DFT results

Cs3AgTe in P6_3/m, hexagonal, -0.5% uniaxial strain along [0001] | HSE06 | volume 50.3 Å³/atom